First-principles data

Compound & Symmetry & System & Functional & Remark & Result \\
\hline
Ba3Ta2O8 & R-3m & Ti substituting for Ta, 1 in 4 & r2SCAN+D3(BJ) & - & cell spin magnetic moment 1 μB; maximum local spin moment 0.334 μB \\
H4FeNBr3 & P63 & S substituting for N, 1 in 4 & SOGGA & - & cell spin magnetic moment 15 μB; maximum local spin moment 3.440 μB \\
AuBa₂N & R3̄m, #166 & germanium atom occupying a nitrogen lattice site (GeN), 1 in every 13 substituted & r²SCAN & - & cell spin magnetic moment 1 μB; maximum local spin moment 0.461 μB \\
MoW₃S₄Se₂Te₂ & P3m1, #156 & neutral antisite molybdenum on the selenium sublattice (MoSe) (site 2 of 2), supercell size: 36 atoms & rVV10 & doubtful: the moment doesn't fit the electron count, so bands are partly filled on this k-mesh & cell spin magnetic moment 1.827 μB; maximum local spin moment 1.238 μB \\
Sn₂Rb₂O₃ & R3̄m, #166 & neutral tin vacancy (VSn), supercell size: 28 atoms & r²SCAN & doubtful: the moment doesn't fit the electron count, so bands are partly filled on this k-mesh & cell spin magnetic moment 1.482 μB; maximum local spin moment 0.107 μB \\
K2RuF2Cl4 & C2/m & Ca substituting for K, 1 in 8 & PBEsol & - & cell spin magnetic moment 7 μB; maximum local spin moment 1.159 μB \\
Ga₂CdO₄ & P4̄2m, #111 & neutral cadmium vacancy (VCd), supercell size: 28 atoms & WC & - & cell spin magnetic moment 2 μB; maximum local spin moment 0.391 μB \\
Cu3Au-type Pt₃Cr & - & tin atom occupying a chromium lattice site (SnCr), 1 in every 8 substituted & HSE06 & doubtful & cell spin magnetic moment 23.04 μB \\
zinc-blende Si₀.₅Ge₀.₅ & - & nickel atom occupying a silicon lattice site (NiSi), 1 in every 27 substituted & PBEsol & doubtful & cell spin magnetic moment 0.232 μB; maximum local spin moment 0.056 μB \\
CuLi₆B₄O₁₀ & P1, #1 & neutral lithium vacancy (VLi) (site 6 of 6), supercell size: 42 atoms & r²SCAN & - & cell spin magnetic moment 1 μB; maximum local spin moment 0.673 μB \\
AsNbO₄ & P1̄, #2 & tin atom occupying an arsenic lattice site (SnAs), 1 in every 6 substituted & r2SCAN+rVV10 & - & cell spin magnetic moment 1 μB \\
double perovskite ReCoBa₂O₆ & - & tantalum atom occupying a rhenium lattice site (TaRe), 1 in every 4 substituted & BLYP & not the ground state & cell spin magnetic moment 10 μB; maximum local spin moment 2.456 μB \\